[r²SCAN] LaMgNi2Ge2 (space group P-3m1): magnetization M = 0.00 μB/atom
[r²SCAN] cubic Ga₃OsU (space group Pm3̄m, no. 221): magnetization M = 0.13 μB/atom
[r²SCAN] TaFeB (space group P-62m): magnetization M = 0.11 μB/atom
[r²SCAN] orthorhombic ZrGe₂ (space group Cmcm, no. 63): magnetization M = 0.00 μB/atom
[r2SCAN0] Al₂ZnO₄ spinel (space group Fd3̄m, no. 227): magnetization M = 0.00 μB/atom
[HSE06] rhombohedral Sn₅Te₆ (space group R3̄m, no. 166): magnetization M = 0.00 μB/atom
[r2SCAN+rVV10] monoclinic AlNdBa₂O₅ (space group P2₁, no. 4) (remark: 4f moments left out): magnetization M = 0.00 μB/atom
[r²SCAN] monoclinic Ga₂Ca₃N₄ (space group C2/c, no. 15): magnetization M = 0.00 μB/atom
[r²SCAN] Sc3Bi2Se (space group Fddd): magnetization M = 0.00 μB/atom
[r2SCAN+rVV10] orthorhombic InAuTe₂ (space group Ibam, no. 72): magnetization M = 0.00 μB/atom
[optB86b-vdW] rhombohedral Cu₅Ge (space group R32, no. 155): magnetization M = 0.00 μB/atom
[r²SCAN] tetragonal Hf₅BN₄ (space group I4/m, no. 87): magnetization M = 0.00 μB/atom
[HSEsol] defect chalcopyrite Ga₂CdTe₄ (space group I4̄, no. 82): magnetization M = 0.00 μB/atom
[r²SCAN] orthorhombic Ga₃IrY₃ (space group Cmcm, no. 63) (remark: the magnetic order is undecided): magnetization M = 0.06 μB/atom
[r²SCAN] Ho2Ga3Si (space group Pmm2) (remark: 4f moments left out): magnetization M = 0.00 μB/atom
[r²SCAN] triclinic BaBS₃ (space group P1, no. 1): magnetization M = 0.00 μB/atom
[r²SCAN] tetragonal Ga₂Cu₂Er (space group I4/mmm, no. 139) (remark: 4f moments left out): magnetization M = 0.00 μB/atom
[r2SCAN+rVV10] trigonal Zn₂CaAs₂ (space group P3̄m1, no. 164): magnetization M = 0.00 μB/atom
[r²SCAN] orthorhombic Rh₇Ge (space group Cmmm, no. 65): magnetization M = 0.00 μB/atom
[HSE06] pyrochlore Sn₂Lu₂O₇: magnetization M = 0.00 μB/atom
[r²SCAN] tetragonal AlZn₃O₄ (space group I4̄2m, no. 121): magnetization M = 0.00 μB/atom
[r²SCAN] orthorhombic Th₅Ge₄Se (space group Immm, no. 71): magnetization M = 0.00 μB/atom
[r²SCAN] tetragonal GaHf₄Ge (space group P4/mcc, no. 124): magnetization M = 0.00 μB/atom
[r²SCAN] hexagonal SnSc₃ (space group P6₃/mmc, no. 194): magnetization M = 0.59 μB/atom